Computed values

[MACE-MPA-0+D3(BJ) (machine-learned potential)] yttrium calcium cadmium selenide (Y4CaCdSe8) (F-43m, cubic): Voigt–Reuss–Hill shear modulus = 7.94 GPa, VRH-averaged elastic modulus E = 22.54 GPa, maximum zone-centre vibrational frequency of the computational cell = 221.7 cm⁻¹, enthalpy of mixing ΔH_mix from the Fd-3m end members Y2CaSe4 and Y2CdSe4 = 4.107 meV atom⁻¹